Computed values

formula	functional	remark	result
gas-phase reaction Si(CH3)3(OC(CF3)(CHC(CF3)(O))) → Si(CH3)3(OC(CF3)(CHCO)) + CF3	RPBE//PBE0-D3(BJ)	not checked against measurements	reaction enthalpy at 298 K 272.2 kJ mol⁻¹
gas-phase proton-transfer reaction TaF5 + H2O2 → Ta(OOH)F4 + HF	r2SCAN-D4//ωB97X-D3(BJ)	the same calculation in ωB97M-V missed its lab check on transition metals' reaction enthalpies	enthalpy of reaction at 298 K 13.8 kJ mol⁻¹
gas-phase reaction Si(iPr)(NMe2)3 → SiH(NMe2)3 + propene	r2SCAN-D4//PBE0-D3(BJ)	not checked against measurements	reaction enthalpy at 298 K 113.9 kJ mol⁻¹
gas-phase reaction AlHCl2 → AlCl2 + H	rev-vdW-DF2//PBE0-D3(BJ)	not checked against measurements	reaction enthalpy at 298 K 339.1 kJ mol⁻¹